## rutile TiO2 with 1 Lu for Ti and 1 interstitial H in 8 formula units, lowest arrangement found, stress-free, space group P1, the ideal rutile cell's axes a ≤ b
PBEsol on r²SCAN+rVV10 geometries results
remark: this method missed its lab check
optical permittivity along a: 6.33
optical permittivity along b: 6.39
optical permittivity along c: 7.20

## the reaction CH3CCHC* → CH2CCHC* + H* on Co(0001)
RPBE//rev-vdW-DF2 results
activation barrier from the adsorbed reactant: 0.60 eV

## Ge-Ge bond oxidation by aqueous H₂O₂ in wet etching of germanium (modeled as a Ge(GeH₃)₂F-GeH₃ cluster), 3 additional explicit water molecules, 1 M etchant, stepwise oxidation
ωB97M-V/SMD//B3LYP-D4 results
remark: this method missed its lab check
Gibbs energy of the reactant complex relative to the separated reactants (25 °C): 27.5 kJ/mol
Gibbs energy of the intermediate relative to the separated reactants (adduct, 25 °C): 78.7 kJ/mol
Gibbs energy of the second transition state relative to the separated reactants (Ge-O forms, Ge-Ge breaks and O-O breaks, 25 °C): 133.7 kJ/mol
Gibbs energy of the product complex relative to the separated reactants (25 °C): -348.5 kJ/mol

## underdense amorphous InGaZnO₄ of density 5.24 g/cm³, Zn atom (bonded to 4 O; 3.62 Å from the defect) at an O vacancy holding one H (charge +1; as H on metal; the missing O was bonded to 2 Ga and 1 Zn; nearest metals Ga at 1.8 Å, Zn at 2.0 Å, Ga at 2.7 Å, Zn at 3.1 Å and Zn at 3.6 Å)
r2SCAN results
remark: not checked against measurements; a learned potential made the glass; without the cell's charged background, about 0.2 eV higher per unit of positive charge; with the core hole its sign may differ
initial-state Zn 1s binding-energy shift (relative to its element's mean in the defect-free film): -0.91 eV
initial-state Zn 1s binding-energy shift (relative to the same atom without the defect): -0.05 eV

## an isolated pair of neutral Cr and Pt atoms, lowest electronic state found, classical scattering by the repulsive part of the potential, by centre-of-mass energy
scalar-relativistic MP2 results
remark: not checked against measurements; less sure, as one determinant describes the pair poorly; far from CCSD(T), as second order isn't enough
momentum-transfer cross section (at 100 eV): 4.07 Å²
momentum-transfer cross section (at 300 eV): 2.69 Å²
momentum-transfer cross section (at 1000 eV): 1.56 Å²
momentum-transfer cross section (at 3000 eV): 0.860 Å²

## Cl/Si(100)-(2×1) (1 ML, one Cl per dimer atom), C atom (bonded to 3 H and N; one of 2 alike) of intact adsorbed 1,3-dimethylimidazol-2-ylidene, θ = 0.85 nm⁻²
PBEsol ΔSCF on r²SCAN+rVV10 geometries results
remark: a bond of the surface opens
core-level C 1s binding energy (from the vacuum level of the adsorbate-free surface, calibrated to one measured line): 291.20 eV

## AlH₃Cl(ads) → AlH₃(ads) + Cl(ads) on Al₃Sc(111) with mixed Al/Sc termination
harmonic transition-state theory on r²SCAN+rVV10//rev-vdW-DF2 results
remark: the same calculation in rev-vdW-DF2 missed its lab check on barriers
log10 of the forward rate constant in s⁻¹ (200 °C): 9.4
log10 of the forward rate constant in s⁻¹ (300 °C): 9.9
log10 of the forward rate constant in s⁻¹ (400 °C): 10.2
log10 of the backward rate constant in s⁻¹ (300 °C, per site at unit coverages): 5.9

## In-Ga-Zn oxide (amorphous, 3:1:1 metal atomic ratio), O atom (bonded to 2 In, 1 Ga and 1 Zn; 3.00 Å from the defect) at an O vacancy holding two H (charge +2; as one H on metal and a hydroxyl; the missing O was bonded to 3 In and 1 Ga; nearest metals Ga at 1.7 Å, In at 2.3 Å, In at 2.6 Å, In at 2.9 Å and In at 3.3 Å)
r2SCAN results
remark: not checked against measurements; a learned potential made the glass; without the cell's charged background, about 0.2 eV higher per unit of positive charge; with the core hole its sign may differ
initial-state O 1s binding-energy shift (relative to its element's mean in the defect-free film): 0.69 eV
initial-state O 1s binding-energy shift (relative to the same atom without the defect): 0.06 eV

## the gas-phase dissociative electron attachment e⁻ + PbI2 → PbI + I⁻
CCSD(T)//ωB97X-D3(BJ) results
remark: not checked against measurements
thermochemical threshold energy at 0 K: -0.70 eV

## OH-terminated SiO₂(101) (α-cristobalite, single silanols, 4.9 OH nm⁻²), etch step (*O)3Si(SH) + H2O(g) → (*O)3Si(OH) + H2S(g) (H2O replacing SH), cell area 1.63 nm²
r²SCAN+rVV10 results
highest occupied level of the slab (after the step, with any gaseous product gone, relative to vacuum): -8.31 eV
lowest unoccupied level of the slab (after the step, with any gaseous product gone, relative to vacuum): -1.60 eV
change in the cell's outward dipole (after the step, with any gaseous product gone, from the surface before the step): 0.07 e Å

## hydroxylated bixbyite Y₂O₃(111) (3.1 bridging OH/nm²) after adsorption of 2.1 HF/nm², removal of one surface atom as H2O(g), 1.94 nm² supercell
rev-vdW-DF2//r²SCAN+rVV10 results
remark: not checked against measurements; an upper bound
removal energy (at the easiest site found, with any ligands taken from the surface): 1.44 eV

## the gas-phase dissociative ionization e⁻ + AlMe2(OAc) → AlMe2⁺ + OAc + 2 e⁻
CCSD(T)//ωB97X-D3(BJ) results
remark: not checked against measurements
thermochemical threshold energy at 0 K: 12.28 eV

## HfO₂ in the tetragonal P42/nmc phase with 9.38% cerium substitution on the cation sublattice, 0 GPa, Hf₂₉Ce₃O₆₄ quasirandom supercell, single configuration
r²SCAN+rVV10 results
remark: this method missed its lab check
energy relative to the polar Pca21 phase: 56.3 meV per formula unit

## TlSr₂CaCu₂O₇ (#123), geometry optimized at the r²SCAN level
HSE06 results
product ρλ of resistivity and mean free path (constant mean free path, along a): 25.3 ×10⁻¹⁶ Ω m²
product ρλ of resistivity and mean free path (constant mean free path, along c): 3220 ×10⁻¹⁶ Ω m²
product ρλ of resistivity and mean free path (constant mean free path, from the conductivity's mean over directions): 37.8 ×10⁻¹⁶ Ω m²

## an extra Na atom in amorphous WN, relaxed from the largest voids, mean over sites
r2SCAN results
remark: a learned potential made the glass
Bader charge of Na (at the easiest hop's saddle): 0.81 e
Bader volume of Na (at the easiest hop's saddle): 6.4 Å³
magnetic moment of Na (at the easiest hop's saddle): 0.0 μB
distance from Na to its nearest atom (at the easiest hop's saddle): 2.07 Å

## gaseous Pb(OH)4⁺, doublet, cation of: tetrahydroxolead
ωB97X-D3(BJ) results
shortest Pb-O distance (center to ligand): 1.989 Å
longest Pb-O distance (center to ligand): 2.423 Å
smallest O-Pb-O angle: 91 degrees
largest O-Pb-O angle: 122 degrees